- monoclinic LiFeP<sub>2</sub>O<sub>7</sub> (lithium iron(III) pyrophosphate) (space group P2<sub>1</sub>), (011) surface plane: r2SCAN+U (remark: may be polar) specific surface energy 0.73 J/m²
- orthorhombic LaCo<sub>4</sub>Ru(221) slab (space group Cmmm): PBEsol specific surface energy 2.03 J/m²
- tetragonal Co<sub>5</sub>AlSi<sub>2</sub>(112) slab (space group P4/mmm): r2SCAN specific surface energy 2.02 J/m²
- hexagonal Ti<sub>3</sub>N(20-21) slab (space group P6<sub>3</sub>22): r2SCAN specific surface energy 2.51 J/m²